Calculated properties

Crystal, Space group, Functional, Lattice constant a [Å], Lattice constant c [Å], Density [g/cm³], Mean distance to the nearest neighbour [Å], Mean spacing of the layers [Å], experiment
titanium disulfide, P-3m1, PBE+D3(BJ), 3.361, 5.500, 3.457, 2.410, 5.500, "a = 3.4, c = 5.69 Å (CdI2 type), density 3.242 g/cm³ (CdI2 type, single crystal, measured density)"